DFT results

crystal, space group, system, method, remark, result
amorphous SiO2 with 4.1 OH/nm², -, "reaction [C4H10O2Si]H* + MoO2Cl2 → [C4H10O2Si]MoO2Cl* + HCl at a full inhibitor layer of butyltrihydroxysilane (bound by Si(nBu)(OH)3 + H* → SiC4H11O2* + H2O; 2.8 per nm²), less one molecule per cell,, A = 1.45 nm² per cell", rev-vdW-DF2//r2SCAN+rVV10, not checked against measurements; an unconfirmed saddle; one patch of a glass that a learned potential made; the slab has a lower form, "transition-state level, with the zero of energy at the separated reactants -0.12 eV; energy barrier with respect to the adsorbed state 0.64 eV"
rocksalt-structured SrO/BaO superlattice with (110) interfaces, -, "2 and 1 cation planes in turn, stress-free, space group Immm", r2SCAN+rVV10, not checked against measurements, average bond length at the Sr sites 2.601 Å; shortest Sr–ligand distance 2.532 Å; CN_eff(Sr) 5.9; maximum displacement of strontium atoms from their ideal sites 0.02 Å; average bond length at the Ba sites 2.696 Å; shortest Ba–ligand distance 2.641 Å
amorphous phase of Al2O3, -, "reaction Al-O + H2 → Al-H + H-O of one molecule with one Al-O bond, single representative site, initially r(Al–O) = 1.83 Å, 5 O on the attacked Al, 3 Al on the leaving O, angles to the bond 98°/107°, transition state", r2SCAN+rVV10, a learned potential made the glass, net Bader charge of the aluminum atom under attack 2.46 e; Bader charge of the leaving oxygen -1.47 e; AIM charge on the attacking hydrogen atom from the reactant molecule -0.75 e; partial charge (Bader) on the transferred H 0.61 e
H⁺ release from aqueous [Pd(NO3)(H2O)3]⁺ to form dissolved [Pd(NO3)(OH)(H2O)2], -, "ligand, in any protonation state: nitrate", r2SCAN-D4/SMD//B3LYP-D4 with no outer waters and a literature proton hydration energy, the same calculation in ωB97M-V/SMD missed its lab check; the method's mean absolute error on like measurements is 4.0 log units, −log Ka at 25 °C 0.4
ZnO (space group P6_3mc) doped with 5.9×10²⁰ cm⁻³ of In replacing 1.39% of the Zn atoms, -, "neutral dopants on a regular lattice, r2SCAN cell of the dopant-free crystal, SOC off", r2SCAN, the same calculation in HSE06 missed its lab check, "Burstein–Moss shift ΔEBM (undoped host, rigid bands, same electron concentration) 0.956 eV; optical effective mass for the same electron doping modeled by a rigid Fermi-level shift in the undoped host 0.395 m0; rigid-band unscreened plasma energy of the pristine host at equal electron density 1.43 eV"
dissociation of ZnCl2⁻ into ZnCl⁻ and Cl in the gas phase, -, -, ωB97M-V//ωB97X-D3(BJ), not checked against measurements, ΔE_diss(0 K) 3.34 eV
bare RuAl(110), -, "I atom (in I3Ti; bonded to Ti, and to Al and 2 Ru of the surface) of reacted TiI4 (split into I3Ti (on Al and Ru) and I (on Al and Ru)), coverage 1.00 per nm²", r2SCAN on r2SCAN+rVV10 geometries, other products may be lower, "initial-state Bader charge of I (no core hole) -0.48 e; Bader charge on I in the core-hole state, including the charge of the hole -0.09 e; adsorbate's uptake of Bader electrons in response to core ionisation (overstates the charge transfer) 0.73"
abstraction transition state of RuCl4(g) + H(g) → RuCl3(g) + HCl(g), -, quartet path, ωB97X-D3(BJ), -, r_Ru–Cl (breaking bond) 2.32 Å; Mayer bond order (MBO) of the Ru–Cl bond being broken 0.82; interatomic distance R(H-Cl) of the incipient bond 1.76 Å; forming-bond H-Cl Mayer BO 0.29
clean Si(001)-2×1 with a single Ga atom at the nearest non-bonded equivalent surface site, -, "reaction AsH3(g) → AsH2* + H* (dissociative adsorption) at the two atoms of one dimer (bare Si and bare Si), A = 2.36 nm² per surface cell", r2SCAN+rVV10, this method missed its lab check on barriers, activation energy with respect to the adsorbed reactant 0.54 eV; ΔE‡ measured from the infinitely separated reactants -0.34 eV; reverse activation energy 2.17 eV
amorphous InGaZnO4 with 6.9 OH groups/nm², -, "surface Zn atom (bonded to 4 O; 1.1 Å below the adsorbate-free surface's top heavy atom) beside intact adsorbed WF6, adsorbate coverage of 0.86 per nm²", r2SCAN on r2SCAN+rVV10 geometries, "one small patch, and a learned potential made the glass; the surface is metastable, as it has a lower form; a bond of the surface opens", "initial-state Bader charge of Zn (no core hole) 1.33 e; Bader charge on Zn in the core-hole state, including the charge of the hole 1.93 e"
reaction Mo(acac)2* + O* → Mo(acac)* + CH3C(O)2CHC(CH3)O* on Mo(321), -, acac: acetylacetonate, optB88-vdW//rev-vdW-DF2, "the same calculation in rev-vdW-DF2 missed its lab check; a much lower path may exist; only an estimate, as no saddle converged", Ea relative to separately adsorbed reactants 2.37 eV
the aqueous cleavage of the Si-O bond of Si(OH)3-OSiH3 (a cluster model of SiO2) by water (helped by acetic acid), -, "3 further explicit waters, etchant at 1 mol/L, associative path", LC-ωPBE-D3(BJ)/SMD//B3LYP-D4, this method missed its lab check; the change with temperature is unreliable, "log10 k (Eyring, per bond, k in s⁻¹, 80 °C, 1 M etchant) -0.3"
Au adsorbed on free-standing single-layer 2H-MoTe2, -, -, HSE06, such values missed their lab check, (0/+1) thermodynamic transition level above the valence band edge 0.30 eV; (0/+1) thermodynamic transition level below the conduction band edge 1.26 eV; (+1/0) charge transition level relative to the vacuum level -4.91 eV; (-1/0) thermodynamic transition level above the valence band edge 1.29 eV; (-1/0) thermodynamic transition level below the conduction band edge 0.28 eV; (0/-1) charge transition level relative to the vacuum level -3.92 eV
wurtzite aluminum nitride, P6_3mc, "H interstitial defect adjacent to a H interstitial defect, most favourable atomic arrangement for each defect charge", DD-r2SCAN, the pair may not be bound; not checked against measurements, (0/+2) thermodynamic transition level above the valence band edge 2.77 eV; rate of change with pressure of ET − EV for the (+2/0) level -13 meV/GPa; d[EC − ε(+2/0)]/dP 57 meV/GPa
silicon-I, -, "substitutional Cr dopant, charge 0, spin 1, about Td symmetry, nucleus: Cr with 4 Si at 2.44 to 2.45 Å, part of the defect and with the most spin", PBEsol on HSE06 geometries, "transition-metal guests' couplings missed their lab check; may be spin-contaminated; the orbital term is left out, and may be large", isotropic ⁵³Cr hyperfine coupling constant 10.0 MHz; ⁵³Cr dipolar hyperfine coupling A_dip (A∥ = A_iso + 2A_dip) 0.00 MHz
diamond (carbon), -, "substitutional N dopant adjacent to a substitutional Ge dopant, charge -1, atom: N with 2 C at 1.38 Å and 1 Ge at 1.71 Å, part of the defect", r2SCAN ΔSCF, such values missed their lab check, "N 1s binding energy minus that of nitrogen substituting for carbon in charge state +1 -6.55 eV; initial-state component of the N 1s XPS chemical shift, referenced to nitrogen substituting for carbon in the +1 charge state -7.07 eV; final-state contribution to the N 1s core-level shift relative to N on the C site in charge state +1 0.52 eV"
amorphous indium gallium zinc oxide with an atomic ratio of In:Ga:Zn = 3:1:1, -, "O atom (bonded to 3 In and 1 Zn; 3.00 Å from the defect) at interstitial H (charge -1; as H on metal; nearest metals Zn at 1.7 Å, In at 1.9 Å, Zn at 2.5 Å, Ga at 3.0 Å and In at 3.1 Å)", r2SCAN, such values missed their lab check; a learned potential made the glass; usually not the lowest form at this charge, C_Q (e²qQ/h) of ¹⁷O -1.88 MHz; EFG tensor asymmetry 0.55
"Tl-doped β-Ga2O3 (C2/m, 8.33% of Ga sites substituted, 3.2×10²¹ cm⁻³)", -, "neutral dopant in a periodic supercell, site coordinated by 6 O, undoped r2SCAN lattice parameters, Cs site symmetry, without SOC", LAK on r2SCAN geometries, not checked against measurements, mean energy of the Tl s level in the conduction band (above the valence band edge) 4.60 eV; bottom of the Tl s level in the conduction band (above the valence band edge) 4.03 eV; top of the Tl s level in the conduction band (above the valence band edge) 4.90 eV; filling of the Tl s level in the conduction band 0.0 %; share on Tl of the Tl s level in the conduction band 39 %
reaction Ni(CH3NC(CH3)NCH2)(Me-amd)* → Ni(Me-amd)* + CH3NC(CH3)NCH2* on Al/Ni-terminated NiAl(110), -, "Me-amd: N,N'-dimethylacetamidinate", harmonic transition-state theory on rev-vdW-DF2, this method missed its lab check on barriers, "decadic logarithm of the forward rate coefficient in s⁻¹ at 200 °C 10.2; decadic logarithm of the forward rate coefficient in s⁻¹ at 300 °C 10.8; decadic logarithm of the forward rate coefficient in s⁻¹ at 400 °C 11.3; 300 °C reverse rate constant per site at unit coverages, log10(k/s⁻¹) 8.7"
amorphous SiOCN with 11 at.% H (Si40O40N18C10H14 model), -, "one NH3 molecule, bottleneck in one amorphous cell, ringed by 10 Si, 4 C and 6 O atoms, centred 1.13 Å from the closest atom of the unperturbed matrix, shortest contact d(H–H) = 1.95 Å", transition-state theory on r2SCAN+rVV10, not checked against measurements; the glass is a bond-switching model; may hold only below about 10^1 Pa; uncertain by an order of magnitude or more; a real film may be far more permeable, "log10 permeability coefficient (mol m⁻¹ s⁻¹ Pa⁻¹) for that cell at 25 °C, dilute gas -25.4"
4H-silicon carbide, -, "O interstitial defect adjacent to interstitial C, 4H polytype, charge -1, spin 1/2, about Cs symmetry, nucleus: Si with 4 C at 1.82 to 1.93 Å and 1 O at 1.93 Å, 1.82 Å from the atom with the most spin", HSE06, the isotropic part lacks core polarization, weakest principal silicon-29 hyperfine coupling 31.7 MHz; ²⁹Si hyperfine parameter A2 (principal values ordered by magnitude) 32.0 MHz; ²⁹Si principal hyperfine coupling constant of largest magnitude 33.7 MHz
amorphous In-Ga-Zn oxide (In:Ga:Zn = 1:1:4), -, "Zn atom (bonded to 4 O at 1.92 to 2.07 Å), defect-free, quenched sample 2", r2SCAN, such values missed their lab check; a learned potential made the glass, ⁶⁷Zn C_Q 26.2 MHz; EFG tensor asymmetry 0.26
reaction Sc(CH3NC(CH3)NCH2)(Me-amd)2* → Sc(Me-amd)2* + CH3NC(CH3)NCH2* on Al/Sc-terminated Al3Sc(111), -, "Me-amd: N,N'-dimethylacetamidinate", harmonic transition-state theory on r2SCAN+rVV10//rev-vdW-DF2, "the same calculation in rev-vdW-DF2 missed its lab check on barriers; the barrier may be too low, as DFT didn't follow the whole path", "decadic logarithm of the forward rate coefficient in s⁻¹ at 200 °C 6.5; decadic logarithm of the forward rate coefficient in s⁻¹ at 300 °C 7.6; decadic logarithm of the forward rate coefficient in s⁻¹ at 400 °C 8.3; 300 °C reverse rate constant per site at unit coverages, log10(k/s⁻¹) 3.8"
monoclinic HfO2, P21/c, "Al on Hf's site next to a vacancy of O, charge 0, spin 1/2, on the O site with 3 Hf at a mean 2.08 Å, about C1 symmetry, nucleus: Hf with 6 O at 2.03 to 2.22 Å, with the most spin", r2SCAN on HSE06 geometries, "hardly checked against measurements for such a metal; the orbital term is left out, and may be large; the isotropic part lacks core polarization", ¹⁷⁷Hf isotropic hyperfine parameter a_iso 212 MHz; dipolar ¹⁷⁷Hf hyperfine coupling constant T (A∥ = a_iso + 2T) 13.1 MHz
"SiF2 on unpassivated, bare W(110)", -, "molecular adsorbate, areal density 0.88 nm⁻²", r2SCAN+rVV10, -, "shortest interfacial Si-W bond, adsorbate Si to substrate W 2.51 Å; shortest interfacial F-W bond, adsorbate F to substrate W 2.36 Å; largest Δd(Si-F) on adsorption 0.101 Å"
gas-phase reaction PtF6 → PtF5 + F, -, -, a collision-limit estimate on ωB97M-V//PBE0-D3(BJ) with Lindemann falloff, not checked against measurements; spin-orbit coupling is treated only roughly, "common logarithm of an upper bound to k in s⁻¹ at 300 °C, N2 bath gas at 100 Pa -0.1"
"reactant-side complex (gas-phase ligand exchange, MoO2F2 + Al(C2H5)3 → MoO2(C2H5)F + Al(C2H5)2F)", -, spin singlet, PW6B95-D3(BJ)//ωB97X-D3(BJ), not checked against measurements, ΔH(298 K) relative to separated reactants -63.4 kJ/mol
amorphous indium gallium zinc oxide with an atomic ratio of In:Ga:Zn = 10:1:1, -, "random O atom, undefected", r2SCAN with half a core hole, such values missed their lab check; a learned potential made the glass, "O K-edge onset (σ = 0.25 Mb, 1 eV broadening, calibrated to expt. ZnO peak, avg. of 32 sites) 531.32 eV; O K-edge onset (σ = 0.25 Mb, 1 eV broadening, calibrated to expt. ZnO peak, min. of 32 sites) 530.70 eV; O K-edge XAS leading-edge position at a cross section of 0.25 Mb, maximum over 32 absorbing sites, with 1 eV broadening and energies calibrated to the measured ZnO peak 532.14 eV; standard deviation (1σ) of the O K-edge absorption onset over 32 sites 0.40 eV; average O K-edge XAS onset for the 3 atoms with 2 In and 1 Ga nearest neighbors (σ_abs = 0.25 Mb, 1 eV broadening, calibrated against the measured peak of ZnO) 531.51 eV; onset energy E_onset of the O K absorption edge at 0.25 Mb (average of the 9 sites with a first coordination shell of 3 In, 1 eV broadening, calibrated against the measured ZnO peak) 530.98 eV"
zinc (Zn), P6_3/mmc, "coherent twin interface on the (10-11) plane, laterally displaced from the ideal structure", PBEsol on r2SCAN geometries, not checked against measurements, fault energy per unit area 218 mJ/m²
clean ruthenium (0001) surface, -, "FC6H4NH2 adsorbed, A = 1.01 nm² per cell", optB88-vdW//r2SCAN+rVV10, not checked against measurements, "adsorption energy for molecular (undissociated) adsorption, negative if favourable -2.62 eV"
bare TiN(100) slab, -, "reaction WF6 → WF6* (between the inhibitors) at a full inhibitor layer of acetylacetone (enol) (bound by Hacac → C5H7O2* + ½ H2; 3.4 per nm²), less one molecule per cell,, A = 1.78 nm² per cell", rev-vdW-DF2//r2SCAN+rVV10, not checked against measurements, ΔEr for forming the adsorbed products from the non-interacting reactants -1.70 eV
"Ge-substituted GaN (P63mc, Ga-site dopant fraction 6.25%, dopant concentration 2.7×10²¹ cm⁻³)", -, "neutral dopants on a regular lattice, r2SCAN cell of the dopant-free crystal, SOC off", r2SCAN, the same calculation in HSE06 missed its lab check, calculated Δ(EC − EV) of the pristine host with the same density n of jellium-compensated electrons -0.053 eV; absorption-edge blueshift for the pristine host with as many added electrons and a uniform compensating background 2.169 eV; electron optical mass in the jellium-doped pure host at equal carrier density 0.637 m0; intraband plasma frequency of the pure host at equal electron doping with a homogeneous neutralizing background 2.44 eV